First-principles data

* α-cristobalite SiO2(101) with 4.9 single silanols per nm², O atom (bonded to C and Ti; one of 4 alike) of intact adsorbed Ti(OEt)4, coverage 0.61 per nm²: r2SCAN ΔSCF on r2SCAN+rVV10 geometries (remark: not checked against measurements) core-level O 1s binding-energy shift (relative to O bonded to C and Ti in gaseous Ti(OEt)4) 0.06 eV, initial-state part of the O 1s shift (relative to O bonded to C and Ti in gaseous Ti(OEt)4) 0.65 eV
* m-hafnium oxide, H_i-La_Hf associate, defect charge of -2: DFT (r2SCAN) O Bader charge (one atom, 1.9 Å from the defect center) -1.28 e, O Bader charge (one atom, 2.1 Å from the defect center) -1.28 e, Hf Bader charge (one atom, 2.7 Å from the defect center) 2.59 e, O Bader charge (one atom, 2.7 Å from the defect center) -1.35 e, average Bader charge of 2 O atoms 2.8 Å from the defect center -1.29 e, O Bader charge (one atom, 2.9 Å from the defect center) -1.31 e